First-principles data

compound; system; functional; remark; electronic reaction energy [eV]; reaction free energy with each gas at 1 bar (200 °C) [eV]; reaction free energy with each gas at 1 bar (300 °C) [eV]; reaction free energy with each gas at 1 bar (400 °C) [eV]
reaction RuCl4(g) + 2 [Al(CH3)2Cl]2(g) → Ru(s) + 4 Al(CH3)Cl2(g) + 4 CH3(g); -; rev-vdW-DF2; this method missed its lab check, putting depositions too far uphill; 3.77; -0.38; -1.14; -1.90
reaction WO2Cl2(g) + 3/2 HCHO(g) → W(s) + 3/2 CO2(g) + 2 HCl(g) + 1/2 H2O(g); -; r2SCAN+rVV10//rev-vdW-DF2; this method missed its lab check, putting depositions too far uphill; 0.13; -0.68; -0.84; -1.00
the reaction 5 TiCpCl3(g) + 23 SiH4(g) → Ti5Si3(s) + 5 cyclo[CH(SiH3)CHCHCHCH](g) + 15 SiH3Cl(g) + 16 H2(g); -; rev-vdW-DF2; this method missed its lab check, putting depositions too far uphill; 6.09; 0.88; -0.10; -1.15
reaction Cu(hfac)2(g) + 21/8 O2(g) → Cu(s) + 5/2 CF4(g) + 7/4 CO2(g) + 23/4 CO(g) + 2 HF(g); hfac: hexafluoroacetylacetonate; r2SCAN+rVV10//rev-vdW-DF2; this method missed its lab check, putting depositions too far uphill; -6.92; -13.67; -14.95; -16.23
net deposition reaction 3HfF4(g) + 6N2H4(g) = Hf3N4(s) + 2N2(g) + 4NH3(g) + 12HF(g); -; RPBE//rev-vdW-DF2; this method missed its lab check, putting depositions too far uphill; 4.58; -1.51; -2.61; -3.72
reaction 3 Cu(P(CH3)3)Cp(g) + 3/2 [Al(CH3)2Cl]2(g) → Cu3Al(s) + Al(CH3)2Cp(g) + AlCl3(g) + 2 CpH(g) + 3 P(CH3)3(g) + 2 C2H4(g) + H2(g); -; optB88-vdW//rev-vdW-DF2; this method missed its lab check, putting depositions too far uphill; 2.55; -1.19; -1.87; -2.54
reaction Ni(acac)2(g) + 1/2 Si2Cl6(g) + 9/2 H2(g) → NiSi(s) + 2 CH2CHCHCCH2(g) + 3 HCl(g) + 4 H2O(g); acac: acetylacetonate; optB88-vdW//rev-vdW-DF2; this method missed its lab check, putting depositions too far uphill; 4.83; 2.15; 1.56; 0.98
reaction NbH3Cp2(g) + 2 SiHCl3(g) + 3/2 H2(g) → NbSi2(s) + 2 CpH(g) + 6 HCl(g); -; r2SCAN+rVV10//rev-vdW-DF2; this method missed its lab check, putting depositions too far uphill; 4.52; 2.11; 1.60; 1.10
net deposition reaction 5Mo(CO)6(g) + 6SiH3Cl(g) = Mo5Si3(s) + 3SiCl2(g) + 30CO(g) + 9H2(g); -; RPBE//rev-vdW-DF2; this method missed its lab check, putting depositions too far uphill; 23.50; 1.07; -3.17; -7.37
reaction TiCl4(gas) + 8 SiH3Cl(gas) ⟶ TiSi2(solid) + 6 SiH2Cl2(gas) + 6 H2(gas); -; optB88-vdW//rev-vdW-DF2; this method missed its lab check, putting depositions too far uphill; -0.21; -1.65; -1.92; -2.19
reaction 12 ScSi(s) + Sc(Me-amd)3(g) → 7 ScH2(s) + 6 ScN(s) + 12 SiC(s) + 13/2 H2(g); Me-amd: N,N'-dimethylacetamidinate; RPBE//rev-vdW-DF2; this method missed its lab check, putting depositions too far uphill; -10.32; -14.07; -14.22; -14.41
reaction Co(iPr-dad)2(g) + 2 SiH3CH3(g) → CoSi2(s) + 2 CH3CCH(g) + 4 C2H4(g) + 4 HCN(g) + 8 H2(g); iPr-dad: 1,4-diisopropyl-1,4-diazabutadiene; optB88-vdW//rev-vdW-DF2; this method missed its lab check, putting depositions too far uphill; 13.61; 1.27; -0.90; -3.07
reaction 1/2 [RhCl(CO)2]2(g) + 1/3 NH3(g) → Rh(s) + 2 CO(g) + 1/6 N2(g) + HCl(g); -; rev-vdW-DF2; this method missed its lab check, putting depositions too far uphill; 1.94; 0.19; -0.12; -0.44
the reaction Cu(hfac)2(g) + 5/2 [AlH(CH3)2]3(g) → CuAl(s) + Al(hfac)(CH3)2(g) + 11/2 AlH2(CH3)(g) + 7/2 CH3CCH(g) + 2 CO(g) + 6 HF(g); hfac: hexafluoroacetylacetonate; rev-vdW-DF2; this method missed its lab check, putting depositions too far uphill; 12.39; 0.60; -1.59; -3.74
reaction MoF5(g) + 27/4 SiH2I2(g) → MoSi2(s) + 1/4 SiF4(g) + 4 SiFI3(g) + 1/2 SiHI3(g) + 13/2 H2(g); -; r2SCAN+rVV10//rev-vdW-DF2; this method missed its lab check, putting depositions too far uphill; -7.24; -8.50; -8.73; -8.97
reaction Sc(N(CH3)2)3(g) + SiHCl3(g) → ScSi(s) + 14/5 CH3NCH2(g) + 1/5 HCN(g) + 1/2 H2(g) + 1/5 CH4(g) + 3 HCl(g); -; optB88-vdW//rev-vdW-DF2; this method missed its lab check, putting depositions too far uphill; 5.29; 1.69; 1.05; 0.40